Computed values

An O atom (bonded to 1 In, 2 Ga and 1 Zn; 2.89 Å from the defect) at an O vacancy (charge +2; the missing O was bonded to 1 In, 1 Ga and 1 Zn; nearest metals In at 1.9 Å, Zn at 2.0 Å, Ga at 2.5 Å, Ga at 3.1 Å and Ga at 3.3 Å) in a-InGaZnO4 (cooling rate 270 K/ps) was studied in HSE06 on r²SCAN geometries (remark: such values missed their lab check; a learned potential made the glass), where its nuclear quadrupole coupling constant C_Q of ¹⁷O equals 1.54 MHz.